Calculated properties

Formula, Space group, Theory, Remark, Result
YbMg2Sb2, P-3m1, r2SCAN+rVV10, -, ytterbium 5d density of states at the Fermi energy per eV per ytterbium atom 0.008; ytterbium 4f density of states at the Fermi energy per eV per ytterbium atom 0.82; antimony 5s density of states at the Fermi energy per eV per antimony atom 0.00; antimony 5p density of states at the Fermi energy per eV per antimony atom 0.008
FeCoRh6, "P4/mmm, #123", r2SCAN meta-GGA, -, bulk resistivity times mean free path along the axis where the product is largest 7.99 ×10⁻¹⁶ Ω m²; charge-current spin polarization Pj 20 %
TaVAl2, "I4/mmm, #139", r2SCAN meta-GGA, -, lightness in the CIE L*a*b* color space 78; color coordinate a* 4; b* (CIELAB color) 4; CIELAB chroma C* 6
Sr2BN2Br, "R-3m, #166", r2SCAN meta-GGA, -, m* of holes parallel to the (001) plane 4.2 m0
Sr3Mg4Ge4, "Immm, #71", r2SCAN meta-GGA, -, ΔEf -0.57 eV atom⁻¹
C24H30CdN4O10S2, "C2, #5", r2SCAN+rVV10, -, ΔEf -0.37 eV atom⁻¹
TlPbYF6, P42nm, r2SCAN meta-GGA, -, 6p-projected electron count per Pb site in the occupied bands 0.6; occupied Pb 6p band center relative to the valence band maximum -3.53 eV; 4d-projected electron count per Y site in the occupied bands 1.0; occupied Y 4d band center relative to the valence band maximum -3.35 eV; 2p-projected electron count per F site in the occupied bands 5.6; occupied F 2p band center relative to the valence band maximum -2.78 eV
Hf5Ru4Zn, P4/mmm, r2SCAN meta-GGA, "metallic, and in good metals electrons carry most of the heat", K/μ 1.89; longitudinal wave speed cL 4.89 km s⁻¹; shear-wave speed cs 2.73 km s⁻¹; mean sound speed 3.04 km s⁻¹; θD 351 K; minimum lattice thermal conductivity 0.87 W m⁻¹ K⁻¹
Ba2CaPt2, "Immm, #71", r2SCAN meta-GGA, -, shortest Pt–Pt bond length 2.92 Å; dNN(Ca–Pt) 2.99 Å; dNN(Ba–Pt) 3.25 Å
RbSrAsS4, P21/m, r2SCAN+rVV10, -, ΔEf -1.22 eV atom⁻¹
HfNiRh2, "P4/mmm, #123", r2SCAN meta-GGA, -, real part of the relative permittivity at 633 nm 11; Im(ε) at 633 nm 15
CsAu2SbSe4, "I222, #23", r2SCAN+rVV10, -, ΔEf -0.41 eV atom⁻¹
Ca2Cu4GaSn3, P-4m2, r2SCAN meta-GGA, -, unscreened free-carrier plasma energy ħω_p 5.92 eV; minimum Drude plasma frequency over polarization directions 5.61 eV; lowest volume plasmon energy Ep 12.95 eV; negative of the ratio of the real to the imaginary part of the permittivity at 633 nm 0.92; percentage of solar radiation absorbed by an opaque slab 34 %; T_vis of a 10 nm film 42 %
Sr3Cu4Al4, "I-43m, #217", r2SCAN meta-GGA, -, unscreened free-carrier plasma energy ħω_p 2.58 eV; lowest volume plasmon energy Ep 11.18 eV; negative of the ratio of the real to the imaginary part of the permittivity at 633 nm 0.29; percentage of solar radiation absorbed by an opaque slab 40 %; T_vis of a 10 nm film 26 %; mean imaginary part of the interband dielectric function from 800 to 2500 nm 38
Ba3Sb4Se9, "P21/c, #14", r2SCAN+rVV10, -, dNN(Sb–Se) 2.58 Å; dNN(Ba–Se) 3.25 Å
TiAgAuIn, I-4m2, r2SCAN meta-GGA, -, ΔEf -0.20 eV atom⁻¹
NiMnO2F2, P2/c, r2SCAN+U, -, avg. spin mag. moment per Ni (own + induced) 2 μ_B; avg. spin mag. moment per Mn (own + induced) 3 μ_B
Cs3GdV2O8, P-3m1, r2SCAN meta-GGA, -, "conduction-band density-of-states effective mass 1.3 m0; CB effective density of states at 300 K 3.9e+19 cm^-3; gap to the next-higher conduction band in the same spin channel 0.00 eV; ΔE from CBM to opposite-spin CBM 0.11 eV; effective mass of holes 5.2 m0; m*_DOS,h 5.5 m0"
Zr4GaN2, "Cmcm, #63", r2SCAN meta-GGA, -, magnitude of the N quadrupole coupling constant 0.530 MHz; highest N NQR frequency 0.503 MHz
Sc4Rh2PdCu, "R-3m, #166", r2SCAN meta-GGA, -, real part of the relative permittivity at 633 nm -3.9; Im(ε) at 633 nm 10
YBiSe3, R3m, r2SCAN+rVV10, -, 4d-projected electron count per Y site in the occupied bands 1.8; 6s-projected electron count per Bi site in the occupied bands 2.0; occupied Bi 6s band center relative to the valence band maximum -10.42 eV; 6p-projected electron count per Bi site in the occupied bands 2.3; 4p-projected electron count per Se site in the occupied bands 4.6; occupied Se 4p band center relative to the valence band maximum -2.07 eV
Cu2O(SeO4), "C2/c, #15", r2SCAN meta-GGA, -, CBM effective mass 1.50 m0
UH4I5, "I4, #79", r2SCAN+rVV10, -, average Bader volume per U atom 20.7 Å^3; average Bader volume per H atom 9.8 Å^3; average Bader volume per I atom 51.9 Å^3
Pd3Si, "C2/m, #12", r2SCAN meta-GGA, -, volume 14.4 Å³/atom